DFT results

[scalar-relativistic CCSD(T)] Zn + Zn system (two neutral atoms in free space), lowest electronic state found, classical scattering by the repulsive part of the potential, by centre-of-mass energy (remark: not checked against measurements): momentum transfer cross-section σmt at a collision energy of 100 eV = 3.63 Å²